AlB₂N₂As (Cm, no. 8)
functional: rVV10
average As-site bond length (2 nearest neighbors): 2.028 angstrom

Li2As3 (C2/m)
functional: PBE+D3(BJ)
average As-site bond length (2 nearest neighbors): 2.436 angstrom

Pb2BiAsO6 (P4/mmm)
functional: DFT (PBEsol)
remark: doubtful
average As-site bond length (2 nearest neighbors): 1.918 angstrom